DFT results

HSE06 predicts that the (Ca_Al + Zn_Al) complex in AlN (aluminum nitride) (charge -1, spin 1/2, about Cs symmetry, nucleus: Al with 4 N at 1.88 to 1.90 Å, 3.21 Å from the atom with the most spin) (remark: the isotropic part lacks core polarization) has an isotropic ²⁷Al hyperfine coupling a of 0.98 MHz and an axial ²⁷Al hyperfine coupling b (A∥ = a + 2b) of 0.63 MHz.

HSE06 gives the (F_O + N_O) complex in alpha-alumina (charge +1, spin 1/2, about C1 symmetry, nucleus: Al with 5 O at 1.82 to 2.03 Å and 1 N at 2.10 Å, 2.1 Å from the atom with the most spin) (remark: the isotropic part lacks core polarization) an isotropic ²⁷Al hyperfine coupling a of 7.70 MHz and an axial ²⁷Al hyperfine coupling b (A∥ = a + 2b) of 4.45 MHz.